formula	symmetry	case	theory	result
Ti2CSi	R-3m, no. 166	biaxial ε_∥ = +0.8%, (0001) plane	PBE	density of states N(E) averaged over approximately E_F ± 0.2 eV 0.471 states/eV per atom; average Fermi velocity 4.070 10⁵ m/s
ZrSnSe4	-	2D sheet, using the ZrSnS4 cell parameters	AM05	density of states N(E) averaged over approximately E_F ± 0.2 eV 0.208 states/eV per atom
NiCoB2	Pmn21	-	PBE	density of states N(E) averaged over approximately E_F ± 0.2 eV 0.471 states/eV per atom
Li4NiHg2Sn	R3m, no. 160	+1.6% axial strain in the [0001] direction	PBEsol	density of states N(E) averaged over approximately E_F ± 0.2 eV 0.341 states/eV per atom; elastic strain energy 1.071 meV/atom; uniaxial stress (tension positive) 1.364 GPa